Relaxed structures from a DFT study of these cases:
- a Si dangling bond (backed by two Si and one Ge, a centre of the Pb family) with added CH3 near the interface of SiO2 on Si0.75Ge0.25(001) strained to Si
- a Si dangling bond (backed by two Si and one Ge, a centre of the Pb family) near the interface of SiO2 on Si0.75Ge0.25(001) strained to Si

They can include metastable forms and reference structures, such as a clean host or a free molecule. Learned potentials proposed many of the starting structures, and made any amorphous part.

A periodic cell (CGe20H8O69Si113), relaxed in r2SCAN:
211
Lattice="10.8886 0 0 0 10.8886 0 0.5327 0.1803 30.2467" pbc="T T T"
O 8.332 2.708 0.246
O 2.822 8.196 0.154
Si 4.412 4.111 0.631
Si 1.666 7.099 0.597
Si 3.942 9.318 0.63
Si 1.289 1.278 0.708
Si 9.15 9.102 0.745
Si 7.256 1.563 0.76
Si 9.448 3.776 0.836
Si 7.459 7.377 0.757
Si 2.821 5.412 1.843
Si 5.587 8.202 1.941
Si 2.832 0.039 1.97
Si 8.327 5.523 1.964
Si 0.102 8.201 1.965
Si 5.688 2.767 2.051
Si 8.296 10.848 2.093
Si 0.051 2.604 2.176
Si 4.219 1.403 3.324
Si 1.506 4.069 3.314
Si 4.21 6.774 3.257
Si 1.474 9.553 3.342
Si 7.004 4.15 3.394
Si 9.705 6.805 3.373
Si 6.856 9.55 3.406
Si 9.616 1.276 3.518
Si 2.88 2.76 4.708
Ge 5.538 5.446 4.742
Si 2.875 8.171 4.651
Si 8.301 8.187 4.708
Si 8.314 2.756 4.778
Ge 0.145 5.41 4.756
Ge 0.127 10.82 4.84
Ge 5.512 10.91 4.787
Ge 1.521 1.397 6.148
Ge 1.539 6.834 6.127
Ge 6.948 6.84 6.143
Si 4.156 9.5 6.138
Ge 6.932 1.411 6.174
Si 4.193 4.079 6.154
Si 9.665 4.06 6.176
Si 9.612 9.477 6.189
Si 5.548 2.757 7.549
Si 2.871 5.447 7.539
Si 8.305 5.43 7.52
Si 5.547 8.194 7.525
Si 11.006 8.153 7.53
Si 2.844 10.873 7.529
Si 8.294 10.886 7.544
Si 11.016 2.727 7.555
Si 4.183 1.381 8.869
Si 9.637 1.372 8.915
Si 1.513 4.071 8.892
Si 6.949 4.085 8.899
Si 4.207 6.832 8.908
Si 9.653 6.792 8.881
Si 1.476 9.517 8.888
Si 6.917 9.536 8.894
Si 8.298 8.164 10.22
Si 2.878 2.738 10.269
Si 8.296 2.745 10.293
Ge 5.572 5.439 10.292
Ge 11.005 5.406 10.273
Si 2.853 8.204 10.271
Ge 5.521 10.909 10.268
Ge 10.991 10.864 10.297
Si 9.59 9.479 11.65
Ge 1.531 1.372 11.683
Ge 6.882 1.416 11.704
Si 4.213 4.066 11.692
Si 9.654 4.064 11.701
Ge 1.517 6.8 11.671
Ge 6.976 6.834 11.696
Si 4.163 9.569 11.686
Si 11.032 2.719 13.049
Si 10.948 8.121 13.005
Si 5.556 8.238 12.999
Si 8.204 10.819 12.994
Si 2.912 5.436 13.065
Si 8.334 5.431 13.094
Si 2.857 10.908 13.141
Si 5.523 2.778 13.165
Si 9.59 1.288 14.246
Si 1.427 9.438 14.335
Si 1.547 4.069 14.4
Si 4.273 6.885 14.373
Si 6.966 4.132 14.493
Si 9.653 6.814 14.476
Si 6.854 9.532 14.451
Si 4.17 1.421 14.579
Si 10.888 10.765 15.586
Si 8.35 2.646 15.696
Si 2.826 8.161 15.711
Ge 11.091 5.437 15.802
Ge 5.778 5.736 15.843
Si 8.284 8.221 15.789
Si 3.006 2.991 15.947
Ge 5.536 10.908 15.949
O 1.032 0.944 16.287
Si 10.035 3.666 16.949
Si 4.213 4.603 17.085
Si 1.825 6.578 17.119
Si 9.417 9.755 17.094
Si 7.284 1.153 17.16
Si 3.968 9.55 17.177
Si 0.754 2.066 17.427
O 2.269 2.672 17.445
Ge 7.015 7.131 17.492
O 8.361 10.897 17.649
O 3.033 5.606 17.655
H 1.787 10.334 18.095
O 5.029 3.973 18.346
H 9.617 4.034 18.31
O 1.119 7.225 18.437
O 9.992 8.957 18.412
C 2.825 10.414 18.404
H 3.071 0.578 18.536
O 6.804 1.999 18.473
Si 5.432 8.506 18.597
O 11.11 1.283 18.744
Si 6.323 3.402 19.122
O 7.561 4.455 19.182
O 9.627 6.407 19.229
Si 10.648 7.676 19.174
Si 8.045 6.004 19.393
O 5.969 9.832 19.447
H 2.907 9.928 19.378
O 4.838 7.49 19.759
Si 10.877 1.283 20.34
O 5.828 3.123 20.618
O 9.296 1.217 20.73
O 11.066 8.168 20.656
O 0.647 2.641 20.882
Si 5.645 10.405 20.935
O 0.673 10.82 20.939
O 4.652 0.791 20.991
O 7.756 6.327 20.973
O 3.24 2.956 21.244
Si 4.594 7.658 21.356
Si 4.704 2.341 21.467
O 1.593 4.984 21.613
Si 10.93 9.476 21.596
O 7.025 10.903 21.586
O 3.061 7.264 21.683
Si 8.58 0.269 21.846
Si 1.766 3.365 21.785
O 4.929 9.198 21.755
O 9.345 9.731 21.842
O 5.538 6.68 22.223
Si 7.033 6.108 22.414
Si 2.335 6.092 22.529
O 6.996 4.547 22.869
O 5.201 2.525 23
O 0.782 9.214 23
O 8.739 0.966 23.287
O 1.488 2.85 23.288
O 3.465 5.261 23.339
O 1.345 6.736 23.624
O 7.735 6.962 23.598
Si 6.2 3.501 23.83
H 1.949 3.25 24.033
Si 0.675 8.101 24.165
O 10.034 7.779 24.492
Si 8.087 1.21 24.736
O 7.198 2.562 24.685
O 5.335 4.372 24.886
Si 3.914 5.129 24.875
Si 8.603 7.229 24.937
O 7.185 10.802 25.15
O 2.743 4.213 25.536
O 1.39 8.647 25.488
O 4.036 6.581 25.558
O 8.754 5.824 25.745
O 9.315 1.442 25.761
O 7.958 8.366 25.905
O 5.438 8.831 25.948
H 2.843 10.624 26.106
Si 6.883 9.556 26.152
O 0.758 2.695 26.386
Si 4.538 7.668 26.651
Si 2.152 9.456 26.661
Si 2.034 3.575 26.841
Si 10.156 2.244 26.877
O 9.361 3.621 27.222
Si 8.977 5.201 27.223
O 3.247 8.413 27.289
O 3.119 2.628 27.569
O 5.292 4.16 27.647
O 6.927 10.185 27.652
O 1.629 4.794 27.812
O 5.395 6.841 27.761
O 1.082 9.965 27.767
O 10.184 6.043 27.934
O 5.373 1.454 27.965
O 7.603 5.378 28.048
O 10.352 1.203 28.11
Si 4.571 2.828 28.245
Si 6.021 5.455 28.325
Si 6.156 0.241 28.718
Si 0.584 5.542 28.788
Si 11.025 10.777 28.798
O 9.917 9.758 29.413
O 1.387 6.746 29.508
O 5.104 10.207 29.536
H 7.708 7.326 29.568
O 7.225 0.946 29.697
O 4.423 3.124 29.833
O 10.925 4.464 29.852
O 5.77 5.37 29.932
H 2.346 2.412 29.974
O 0.975 0.343 30.098

A periodic cell (CGe20H8O69Si113), relaxed in r2SCAN:
211
Lattice="10.8886 0 0 0 10.8886 0 0.5327 0.1803 30.2467" pbc="T T T"
O 2.833 8.19 0.159
O 8.344 2.702 0.251
Si 4.423 4.105 0.636
Si 1.677 7.093 0.602
Si 3.954 9.312 0.636
Si 1.3 1.271 0.713
Si 7.267 1.557 0.765
Si 9.46 3.77 0.841
Si 7.47 7.371 0.762
Si 9.161 9.096 0.75
Si 2.833 5.406 1.848
Si 5.598 8.196 1.946
Si 2.843 0.033 1.976
Si 8.338 5.517 1.97
Si 0.113 8.195 1.97
Si 5.699 2.76 2.056
Si 8.307 10.842 2.098
Si 0.063 2.597 2.181
Si 4.23 1.397 3.329
Si 1.517 4.063 3.319
Si 4.221 6.768 3.262
Si 1.485 9.547 3.347
Si 7.015 4.144 3.399
Si 9.716 6.799 3.379
Si 6.867 9.544 3.412
Si 9.627 1.27 3.523
Si 2.891 2.754 4.713
Ge 5.549 5.44 4.747
Si 2.886 8.165 4.656
Si 8.312 8.18 4.713
Si 8.325 2.749 4.783
Ge 0.156 5.404 4.762
Ge 0.138 10.814 4.845
Ge 5.523 10.904 4.793
Ge 1.55 6.828 6.133
Ge 6.959 6.834 6.148
Si 4.167 9.494 6.144
Ge 1.532 1.391 6.154
Ge 6.943 1.405 6.18
Si 4.204 4.073 6.16
Si 9.675 4.054 6.182
Si 9.623 9.471 6.195
Si 2.882 5.441 7.544
Si 8.317 5.424 7.526
Si 11.017 8.147 7.535
Si 5.558 8.188 7.531
Si 2.855 10.867 7.535
Si 8.305 10.88 7.55
Si 0.138 2.721 7.561
Si 5.559 2.751 7.554
Si 4.194 1.375 8.875
Si 9.648 1.366 8.92
Si 1.524 4.065 8.898
Si 6.96 4.079 8.905
Si 4.218 6.825 8.913
Si 9.664 6.786 8.886
Si 1.487 9.511 8.893
Si 6.927 9.53 8.9
Si 8.308 8.158 10.226
Si 2.889 2.732 10.274
Si 8.307 2.739 10.298
Ge 5.583 5.433 10.297
Ge 11.016 5.4 10.278
Si 2.864 8.198 10.277
Ge 5.532 10.904 10.274
Ge 11.002 10.857 10.302
Ge 1.541 1.366 11.689
Ge 6.894 1.409 11.71
Si 4.225 4.06 11.698
Si 9.665 4.058 11.707
Ge 1.528 6.793 11.676
Ge 6.987 6.828 11.702
Si 9.601 9.473 11.656
Si 4.174 9.564 11.692
Si 10.959 8.114 13.01
Si 5.566 8.233 13.005
Si 8.216 10.813 13
Si 11.043 2.713 13.055
Si 2.923 5.431 13.071
Si 8.344 5.425 13.099
Si 2.867 10.902 13.147
Si 5.534 2.771 13.17
Si 9.602 1.283 14.252
Si 1.437 9.431 14.34
Si 1.558 4.063 14.406
Si 4.284 6.88 14.379
Si 6.977 4.125 14.499
Si 9.664 6.808 14.482
Si 6.865 9.526 14.457
Si 4.181 1.414 14.585
Si 10.899 10.759 15.591
Si 8.36 2.64 15.703
Si 2.836 8.155 15.717
Ge 11.101 5.43 15.809
Ge 5.788 5.73 15.847
Si 8.295 8.215 15.794
Si 3.017 2.985 15.952
Ge 5.547 10.9 15.956
O 1.047 0.933 16.294
Si 10.048 3.657 16.955
Si 4.224 4.598 17.089
Si 1.835 6.572 17.125
Si 9.428 9.749 17.099
Si 7.295 1.146 17.166
Si 3.977 9.542 17.185
Si 0.767 2.057 17.431
O 2.282 2.664 17.45
Ge 7.025 7.124 17.496
O 3.045 5.601 17.66
O 8.371 10.89 17.655
H 1.795 10.313 18.109
H 9.633 4.022 18.319
O 5.042 3.969 18.35
O 1.131 7.218 18.443
O 10.004 8.951 18.418
C 2.833 10.402 18.414
H 3.071 0.568 18.543
O 6.814 1.993 18.479
Si 5.444 8.499 18.603
O 11.122 1.277 18.75
Si 6.334 3.396 19.126
O 7.574 4.448 19.185
O 9.638 6.401 19.234
Si 10.659 7.67 19.179
Si 8.056 5.997 19.398
H 2.921 9.919 19.389
O 5.981 9.826 19.452
O 4.851 7.483 19.765
Si 10.888 1.277 20.345
O 5.839 3.119 20.623
O 9.307 1.211 20.735
O 11.077 8.162 20.663
O 0.659 2.634 20.887
Si 5.656 10.4 20.938
O 0.684 10.814 20.944
O 4.664 0.786 20.992
O 7.764 6.32 20.977
O 3.251 2.951 21.248
Si 4.606 7.653 21.362
Si 4.716 2.336 21.47
O 1.604 4.979 21.618
Si 10.94 9.47 21.602
O 7.036 10.897 21.592
O 3.073 7.258 21.687
Si 1.778 3.359 21.79
O 4.938 9.194 21.759
O 9.355 9.725 21.847
Si 8.591 0.264 21.851
O 5.549 6.678 22.231
Si 7.044 6.103 22.419
Si 2.346 6.087 22.533
O 7.005 4.542 22.875
O 5.213 2.518 23.004
O 0.791 9.209 23.005
O 8.749 0.961 23.292
O 1.5 2.845 23.293
O 3.476 5.255 23.343
O 1.356 6.73 23.628
O 7.751 6.956 23.602
Si 6.21 3.494 23.835
H 1.96 3.246 24.039
Si 0.687 8.096 24.17
O 10.047 7.774 24.502
Si 8.097 1.204 24.742
O 7.208 2.556 24.69
O 5.344 4.364 24.892
Si 3.924 5.122 24.88
Si 8.615 7.223 24.943
O 7.196 10.795 25.155
O 2.752 4.206 25.539
O 1.405 8.642 25.492
O 4.046 6.574 25.564
O 9.325 1.436 25.767
O 8.765 5.817 25.75
O 7.968 8.359 25.91
O 5.448 8.824 25.952
H 2.857 10.619 26.114
Si 6.894 9.549 26.157
O 0.769 2.688 26.391
Si 4.549 7.661 26.657
Si 2.165 9.45 26.667
Si 2.045 3.569 26.845
Si 10.167 2.238 26.882
O 9.373 3.615 27.228
Si 8.989 5.195 27.229
O 3.258 8.406 27.295
O 3.13 2.622 27.573
O 5.304 4.154 27.652
O 6.937 10.178 27.657
O 1.64 4.787 27.816
O 5.406 6.835 27.767
O 1.093 9.958 27.772
O 10.195 6.037 27.94
O 5.384 1.447 27.97
O 10.364 1.197 28.116
O 7.615 5.372 28.053
Si 4.582 2.822 28.25
Si 6.033 5.448 28.331
Si 6.167 0.235 28.723
Si 0.596 5.536 28.793
Si 11.036 10.77 28.803
O 9.928 9.752 29.418
O 1.399 6.739 29.513
O 5.115 10.201 29.542
H 7.719 7.32 29.573
O 7.236 0.94 29.701
O 4.434 3.118 29.838
O 10.936 4.458 29.857
O 5.781 5.363 29.938
H 2.358 2.406 29.98
O 0.987 0.337 30.103

A periodic cell (CGe20H8O69Si113), relaxed in HSE06:
211
Lattice="10.8886 0 0 0 10.8886 0 0.5327 0.1803 30.2467" pbc="T T T"
O 2.831 8.19 0.18
O 8.331 2.711 0.275
Si 4.421 4.12 0.64
Si 1.676 7.094 0.616
Si 1.296 1.269 0.719
Si 3.949 9.313 0.652
Si 7.257 1.563 0.776
Si 7.472 7.378 0.785
Si 9.163 9.106 0.763
Si 9.449 3.775 0.858
Si 2.835 5.416 1.861
Si 2.829 0.028 1.987
Si 8.331 5.521 1.988
Si 0.109 8.196 1.979
Si 5.595 8.2 1.959
Si 5.686 2.765 2.059
Si 8.3 10.848 2.105
Si 0.058 2.597 2.185
Si 4.217 1.402 3.33
Si 1.514 4.066 3.319
Si 4.215 6.776 3.272
Si 7.003 4.146 3.405
Si 9.709 6.806 3.386
Si 1.477 9.546 3.357
Si 6.862 9.55 3.416
Si 9.619 1.276 3.527
Si 2.882 2.759 4.714
Si 2.879 8.169 4.662
Si 8.305 8.187 4.714
Si 8.316 2.755 4.782
Ge 0.151 5.406 4.761
Ge 5.54 5.444 4.752
Ge 0.128 10.817 4.847
Ge 5.513 10.91 4.792
Ge 1.542 6.831 6.134
Ge 6.951 6.84 6.148
Si 4.158 9.5 6.144
Ge 1.522 1.397 6.153
Ge 6.934 1.41 6.178
Si 4.193 4.077 6.161
Si 9.666 4.059 6.179
Si 9.612 9.476 6.196
Si 5.549 2.757 7.55
Si 2.873 5.445 7.543
Si 8.309 5.428 7.521
Si 5.547 8.195 7.528
Si 11.006 8.152 7.53
Si 2.846 10.872 7.53
Si 8.294 10.885 7.546
Si 11.015 2.727 7.557
Si 4.183 1.382 8.866
Si 9.635 1.373 8.912
Si 1.513 4.071 8.891
Si 6.95 4.083 8.895
Si 4.206 6.833 8.906
Si 9.653 6.792 8.878
Si 1.476 9.515 8.883
Si 6.918 9.535 8.893
Si 8.297 8.163 10.213
Si 2.878 2.738 10.262
Si 8.294 2.745 10.287
Ge 5.572 5.439 10.285
Ge 11.005 5.408 10.269
Si 2.851 8.205 10.267
Ge 5.52 10.91 10.263
Ge 10.99 10.863 10.289
Si 9.589 9.479 11.64
Ge 1.53 1.371 11.673
Ge 6.879 1.417 11.7
Si 4.212 4.067 11.683
Si 9.65 4.065 11.691
Ge 1.515 6.803 11.669
Ge 6.974 6.835 11.689
Si 4.158 9.571 11.678
Si 11.028 2.719 13.032
Si 10.945 8.127 12.999
Si 5.548 8.238 12.987
Si 8.202 10.815 12.981
Si 2.913 5.436 13.055
Si 8.33 5.431 13.081
Si 2.854 10.907 13.132
Si 5.516 2.78 13.156
Si 9.589 1.289 14.225
Si 1.426 9.443 14.33
Si 1.543 4.066 14.379
Si 4.268 6.887 14.362
Si 6.849 9.529 14.433
Si 6.961 4.134 14.476
Si 9.644 6.818 14.46
Si 4.164 1.421 14.567
Si 10.878 10.77 15.57
Si 8.346 2.646 15.666
Si 2.825 8.163 15.702
Ge 11.087 5.438 15.771
Ge 5.774 5.739 15.829
Si 8.267 8.214 15.773
Si 2.99 2.989 15.929
Ge 5.535 10.905 15.928
O 1.004 0.945 16.292
Si 10.024 3.673 16.916
Si 7.282 1.157 17.132
Si 4.202 4.601 17.062
Si 1.817 6.574 17.098
Si 9.402 9.752 17.064
Si 3.971 9.553 17.167
Si 0.738 2.078 17.419
O 2.253 2.677 17.42
Ge 7.003 7.13 17.487
O 3.025 5.604 17.629
O 8.356 10.899 17.617
H 1.797 10.357 18.065
O 5.027 3.974 18.318
H 9.584 4.06 18.265
O 6.803 2.013 18.436
O 1.1 7.214 18.409
O 9.981 8.945 18.372
C 2.833 10.439 18.375
H 3.083 0.603 18.486
Si 5.425 8.509 18.6
O 11.101 1.325 18.753
Si 6.313 3.402 19.1
Si 10.637 7.677 19.148
O 7.548 4.457 19.176
O 9.615 6.411 19.223
Si 8.039 6 19.393
O 5.962 9.831 19.448
H 2.912 9.971 19.356
O 4.837 7.497 19.763
Si 10.873 1.301 20.346
O 5.808 3.114 20.589
O 11.061 8.187 20.62
O 9.296 1.232 20.745
O 0.645 2.648 20.905
Si 5.644 10.404 20.934
O 0.666 10.831 20.925
O 4.65 0.785 20.992
O 7.761 6.313 20.974
O 3.235 2.948 21.258
Si 4.602 7.661 21.36
Si 4.701 2.335 21.458
O 1.599 4.983 21.638
Si 10.924 9.484 21.572
O 7.027 10.903 21.576
O 3.075 7.257 21.688
Si 8.578 0.27 21.844
Si 1.768 3.364 21.805
O 4.931 9.2 21.757
O 9.342 9.735 21.82
O 5.557 6.697 22.225
Si 7.044 6.11 22.418
Si 2.342 6.098 22.541
O 6.986 4.553 22.876
O 5.213 2.521 22.982
O 0.772 9.216 22.973
O 8.732 0.942 23.294
O 1.492 2.846 23.305
O 3.468 5.273 23.357
O 1.351 6.755 23.623
O 7.761 6.953 23.6
Si 6.197 3.495 23.825
H 1.934 3.252 24.055
Si 0.679 8.121 24.153
O 10.044 7.796 24.502
Si 8.087 1.21 24.74
O 7.199 2.558 24.671
O 5.321 4.343 24.888
Si 3.916 5.124 24.888
Si 8.616 7.239 24.941
O 7.185 10.812 25.175
O 2.734 4.225 25.549
O 1.402 8.689 25.46
O 4.063 6.571 25.57
O 9.318 1.46 25.754
O 8.776 5.843 25.76
O 7.96 8.377 25.898
O 5.445 8.828 25.97
H 2.859 10.64 26.135
Si 6.885 9.56 26.167
O 0.764 2.694 26.401
Si 4.542 7.663 26.663
Si 2.155 9.465 26.658
Si 10.158 2.247 26.877
Si 2.036 3.578 26.853
O 9.369 3.627 27.222
Si 8.989 5.207 27.232
O 3.239 8.404 27.275
O 3.131 2.641 27.574
O 5.316 4.155 27.661
O 6.92 10.187 27.668
O 1.625 4.783 27.833
O 5.389 6.836 27.779
O 1.077 9.958 27.763
O 5.369 1.454 27.998
O 7.611 5.389 28.046
O 10.192 6.038 27.955
O 10.347 1.191 28.098
Si 4.578 2.835 28.259
Si 6.032 5.455 28.336
Si 6.158 0.241 28.739
Si 0.588 5.536 28.811
Si 11.028 10.775 28.795
O 9.932 9.76 29.433
O 1.4 6.729 29.533
H 7.725 7.319 29.599
O 5.116 10.207 29.567
O 7.227 0.947 29.714
O 4.415 3.147 29.841
O 10.922 4.47 29.878
O 5.787 5.368 29.941
H 2.386 2.406 30.011
O 0.987 0.358 30.081
